DFT results

YNi₂Zn₃ [P6/mmm], neutral Y-on-Ni antisite defect, supercell size: 36 atoms, reference: pure elements by r2SCAN+rVV10 → formation energy 1.96 eV
Ag₂CdGeSe₂Te₂ [Fmm2], (110) surface, 6.1 Å thick film by GGA-PBEsol → electron affinity χ 4.27 eV
Y₂FeZnC [P4/mmm] by GAM → average DOS within approximately ±0.4 eV of the Fermi level 0.540 states/eV per atom
ordered Ta₂Se₁.₅S₁.₅ [Pm] by BEEF-vdW → average DOS within approximately ±0.4 eV of the Fermi level 0.416 states/eV per atom
Ba₂UMnO₆ [Fm-3m] by PBEsol+SOC (remark: doubtful: the moment doesn't fit the electron count, so bands are partly filled on this k-mesh) → theoretical maximum gap around the Fermi energy 1.159 eV, theoretical energy gap between occupied and unoccupied states 0.000 eV
Ni₅Al₃ [Cmmm] by LDA → ΔEf -0.61 eV per atom
Li₂CN₂ [I4/mmm], (100) surface, 5.5 Å thick film by LDA (remark: doubtful: it includes the strain energy of another functional's geometry) → E_surf 0.47 J/m^2
Sc2InSe [P63/mmc], Cd substituting for In, 1 in 8 by r²SCAN → average DOS within approximately ±0.4 eV of the Fermi level 0.575 states/eV per atom
Ga₂BP₃ [Cm] by GGA-PBEsol → ΔEf -0.26 eV per atom
HfNb2Mo8 [C2/m] by vdW-DF3-opt1 → average DOS within approximately ±0.4 eV of the Fermi level 0.607 states/eV per atom
Mg₄Zn₃O₇ [R3], neutral Zn vacancy, simulation box of 28 atoms by r²SCAN → theoretical maximum gap around the Fermi energy 3.566 eV, theoretical energy gap between occupied and unoccupied states 0.000 eV
Sr₅Mg, (10-10)-oriented slab, t_film ≈ 12 Å, surface ∥ parent {11-20}_hex, Ca replacing the outermost Sr by GGA-PBEsol → WF 2.62 eV
RhAl6Ge2 [P-62m], (10-10) surface, 17.5 Å film by LDA → WF 4.06 eV
Cs₂PdS₂ [Immm], (010) surface, 14.7 Å thick film by GGA-PBEsol → ionization energy 3.71 eV
LiSO3F [C2/m], Na substituting for Li, 1 in 8 by r2SCAN+rVV10 → theoretical maximum gap around the Fermi energy 6.737 eV, theoretical energy gap between occupied and unoccupied states 6.737 eV
ilmenite-type ZnTiO₃, In replacing Zn, 1 of 8 replaced by DD-RSH-CAM → theoretical maximum gap around the Fermi energy 3.676 eV, theoretical energy gap between occupied and unoccupied states 2.216 eV, net spin magnetization integrated over the cell 1 μ_B, maximum site-projected spin moment 0.704 μ_B [experiment: undoped ZnTiO3 (R-3): band gap 3.1 eV]